DFT results

* ferruccite (NaBF4) (Cmcm), +3.6% shear strain between [010] and [001]: PBE strain energy 0.673 meV atom⁻¹, stress in shear 0.468 GPa
* tantalum arsenide TaAs (I4_1md, No. 109), ε_biax = +3% in the (110) plane: PET-OMat-S (machine-learned potential) strain energy 34.98 meV atom⁻¹, average in-plane normal stress (+ tensile, − compressive) 10.04 GPa
* α-Ti3C2Si, ε_biax = +0.75% in the (11-20) plane: PET-MAD-S 1.6 (machine-learned potential) strain energy 1.547 meV atom⁻¹, average in-plane normal stress (+ tensile, − compressive) 2.678 GPa
* cadmium indium aluminum oxide CdInAlO4 (R3m, No. 160), ε_biax = +1.5% in the (0001) plane: SevenNet-l3i5 (machine-learned potential) strain energy 3.661 meV atom⁻¹, average in-plane normal stress (+ tensile, − compressive) 2.997 GPa
* ordered V5Sn1.5Si1.5 (P-62m, No. 189), -3.6% (10-10) biaxial strain, out-of-plane dimension fixed: r²SCAN (remark: doubtful) strain energy 49.69 meV atom⁻¹
* ordered Si1.5Ge1.5N4 (Pm, No. 6), ε_biax = -0.75% in the (001) plane: MACE-MPA-0 (machine-learned potential) strain energy 1.591 meV atom⁻¹, average in-plane normal stress (+ tensile, − compressive) -2.971 GPa
* wurtzite CuI, under uniaxial strain of +1.6% in the [0001] direction, other dimensions fixed: LDA strain energy 1.804 meV atom⁻¹, σ_uniaxial (tensile > 0) 1.352 GPa
* Nb5C2N3 (R-3m), -0.5% biaxial strain in the (10-10) plane: PET-MAD-S 1.6 (machine-learned potential) strain energy 0.469 meV atom⁻¹, average in-plane normal stress (+ tensile, − compressive) -1.493 GPa
* CdSnO3 (R32), +0.8% biaxial strain in the (11-20) plane: CHGNet 0.3.0 (machine-learned potential) strain energy 0.636 meV atom⁻¹, average in-plane normal stress (+ tensile, − compressive) 0.989 GPa
* GeTiO4 (P-3m1, No. 164), under uniaxial strain of +2.25% in the [11-20] direction, other dimensions fixed: MACE-MPA-0 (machine-learned potential) strain energy 3.972 meV atom⁻¹, σ_uniaxial (tensile > 0) 2.419 GPa
* ordered Ge0.25Si0.75 (Fmm2, No. 42), ε_biax = -2% in the (100) plane: GFN1-xTB (tight binding) strain energy 7.873 meV atom⁻¹, average in-plane normal stress (+ tensile, − compressive) -2.628 GPa
* lithium magnesium chloride Li6MgCl8 (Fm-3m, No. 225), ε_biax = -2.25% in the (110) plane: LDA strain energy 4.905 meV atom⁻¹, average in-plane normal stress (+ tensile, − compressive) -1.878 GPa
* tantalum tungsten molybdenum nitride Ta2W2MoN5 (P3m1, No. 156), +2.4% (0001) biaxial strain, out-of-plane dimension fixed: PBEsol (remark: doubtful) strain energy 29.32 meV atom⁻¹
* tungsten sulfide WS2 (P6_3/mmc, No. 194), +3% (0001) biaxial strain, out-of-plane dimension fixed: PBE+D3(BJ) strain energy 27.70 meV atom⁻¹, average in-plane normal stress (+ tensile, − compressive) 8.159 GPa
* ordered Mg0.25Zn0.75O (Pmm2, No. 25), ε_biax = -0.75% in the (001) plane: rigid-ion Morse (force field) strain energy 0.315 meV atom⁻¹, average in-plane normal stress (+ tensile, − compressive) -0.590 GPa
* manganese tin carbide Mn3SnC (Pm-3m, No. 221), ε_biax = -2% in the (001) plane: PET-OMat-S (machine-learned potential) strain energy 10.33 meV atom⁻¹, average in-plane normal stress (+ tensile, − compressive) -7.550 GPa
* scandium indium gallium nitride Sc3InGa2N6 (P3m1, No. 156), ε_biax = -2.4% in the (0001) plane: PBEsol (remark: doubtful: two programs disagree under PBEsol) strain energy 19.93 meV atom⁻¹
* ordered MoS1.5Se0.5 (P3m1, No. 156), +3.6% [11-20]/[0001] shear strain: PET-OMAD-S+D3(BJ) (machine-learned potential) strain energy 1.608 meV atom⁻¹, stress in shear 0.790 GPa
* lead tin sulfide PbSn4S5 (I4/mmm, No. 139), +2% [110] uniaxial strain: LDA strain energy 4.677 meV atom⁻¹, σ_uniaxial (tensile > 0) 3.004 GPa
* tetragonal Cu2CdGeSe4, +1.5% (110) biaxial strain, out-of-plane dimension fixed: r²SCAN strain energy 4.290 meV atom⁻¹, average in-plane normal stress (+ tensile, − compressive) 2.047 GPa
* Sc2InGaO6 (R3), -2.25% uniaxial strain along [11-20]: PBE strain energy 3.852 meV atom⁻¹, σ_uniaxial (tensile > 0) -4.428 GPa
* Sr-Ca-Cd compound SrCa6Cd (P4/mmm, No. 123), ε_biax = +0.8% in the (001) plane: PET-OMat-S (machine-learned potential) (remark: doubtful: it relaxed to a cell whose proportions differ from the given one's by over 8%) strain energy 0.190 meV atom⁻¹, average in-plane normal stress (+ tensile, − compressive) 0.081 GPa
* indium gallium arsenide In5GaAs6 (Pm, No. 6), ε_biax = +0.75% in the (010) plane: PBE strain energy 0.794 meV atom⁻¹, average in-plane normal stress (+ tensile, − compressive) 0.761 GPa
* K2CdSe2O6 (R-3m), +0.5% biaxial strain in the (0001) plane: PBE strain energy 0.207 meV atom⁻¹, average in-plane normal stress (+ tensile, − compressive) 0.569 GPa
* PdAu7 (Cmmm), -3% uniaxial strain along [100]: PET-OMAD-S (machine-learned potential) strain energy 4.607 meV atom⁻¹, σ_uniaxial (tensile > 0) -3.267 GPa
* Nb4N5 (I4/m), -4.5% biaxial strain in the (100) plane: PET-MAD-S 1.6 (machine-learned potential) strain energy 87.17 meV atom⁻¹, average in-plane normal stress (+ tensile, − compressive) -30.13 GPa
* BiSbSeTe2, free-standing 2D crystal, biaxially strained in plane by +1%: PET-MAD-S 1.6 (machine-learned potential) strain energy 1.344 meV atom⁻¹, average in-plane stress (tensile positive) 0.667 N/m
* WMoGe2Si2 (Cm, No. 8), ε_biax = -1.2% in the (010) plane: PET-OMAD-S (machine-learned potential) strain energy 5.411 meV atom⁻¹, average in-plane normal stress (+ tensile, − compressive) -5.282 GPa
* ordered In0.5Al0.5As (P3m1, No. 156), +2.4% [0001] uniaxial strain: PBEsol strain energy 5.095 meV atom⁻¹, σ_uniaxial (tensile > 0) 2.680 GPa
* Al3P2As (P3m1, No. 156), -0.5% [0001] uniaxial strain: GFN1-xTB (tight binding) strain energy 0.192 meV atom⁻¹, σ_uniaxial (tensile > 0) -0.575 GPa
* SiO2 (I4_1/amd, No. 141), -0.8% [100] uniaxial strain: BKS (force field) strain energy 0.874 meV atom⁻¹, σ_uniaxial (tensile > 0) -4.265 GPa
* Mo2SSe2Te (P3m1), +1.6% biaxial strain in the (0001) plane, other dimensions held: MACE-MPA-0+D3(BJ) (machine-learned potential) strain energy 6.074 meV atom⁻¹, average in-plane normal stress (+ tensile, − compressive) 2.822 GPa